First-principles data

We ran GFN1-xTB (tight binding) on CuPt-ordered Ga2PAs (ε_[0001] = -1.5%, uniaxial) (remark: without LO-TO splitting) and found that its highest zone-center phonon frequency is 314 cm⁻¹.
We ran PBEsol on InAlN2 (#156) ((0001) biaxial strain, ε∥ = +1%, ε⊥ = 0) (remark: without LO-TO splitting) and found that its highest zone-center phonon frequency is 690 cm⁻¹.
We ran PET-OMat-S+D3(BJ) (machine-learned potential) on Cs2SnZnBr6 (I4/m) (remark: without LO-TO splitting) and found that its highest zone-center phonon frequency is 169 cm⁻¹.
We ran PBE on YGaAlN3 (#8) (remark: without LO-TO splitting) and found that its highest zone-center phonon frequency is 696 cm⁻¹.